Q: What does PBE+D3(BJ) give for Sn2S3Se [P3m1]?
A: The unit-cell edge length a is 3.709 Å, the lattice constant c is 23.51 Å, the density is 4.893 g/cm^3, the nearest-neighbor distance averaged over all atoms is 2.619 Å, the smallest first-neighbour distance of sulfur is 2.593 Å and the maximum first-shell S–neighbour separation r_max is 2.597 Å.

Q: What does DFT-PBE give for FeCo [P-6m2, hexagonal] (remark: doubtful: a missing or small moment may come from starting with too little spin, or none)?
A: The unit-cell edge length a is 2.454 Å, the lattice constant c is 3.919 Å, the density is 9.322 g/cm^3 and the nearest-neighbor distance averaged over all atoms is 2.418 Å.
Experiment gives FeCo (wairauite, Pm-3m) a density of 8.2 g/cm³.

Task: estimate the DFT-PBEsol result for ZnMg6S7 [R-3m, rhombohedral] (+2% uniaxial strain along [0001]).
Answer: unit-cell edge length a 3.631 Å, lattice constant c 63.72 Å, density 2.982 g/cm^3, nearest-neighbor distance averaged over all atoms 2.582 Å, smallest first-neighbour distance of zinc 2.541 Å and maximum first-shell Zn–neighbour separation r_max 2.541 Å

Task: estimate the DFT-PBE result for PbGe2Te3 [P-3m1, trigonal] (+1% biaxial strain in the (0001) plane).
Answer: unit-cell edge length a 4.397 Å, lattice constant c 10.74 Å, density 6.789 g/cm^3, nearest-neighbor distance averaged over all atoms 3.069 Å, smallest first-neighbour distance of germanium 3.029 Å and maximum first-shell Ge–neighbour separation r_max 3.039 Å